PBEsol run on Ba-substituted polar orthorhombic HfO₂ with Ba on 3.12% of cation sites and 1.56% of the O sites vacant to compensate it, Hf₃₁BaO₆₃ SQS supercell, one configuration, matched to the polar phase's (001) plane at -1% biaxial strain, own lowest-energy orientation (remark: not checked against measurements) finished: relative energy (polar Pca2_1 film = 0) = 0.0 meV per formula unit
r2SCAN run on P42/nmc tetragonal ZrO₂, Sc on 6.25% of cation sites, compensating O vacancies on 1.56% of O sites, Zr₃₀Sc₂O₆₃ SQS supercell, one configuration, matched to the polar phase's (111) plane at +2% biaxial strain, own lowest-energy orientation (remark: the same calculation in r2SCAN+rVV10 missed its lab check; the tetragonal cell is distorted, and is tetragonal only on average) finished: relative energy (polar Pca2_1 film = 0) = 4.9 meV per formula unit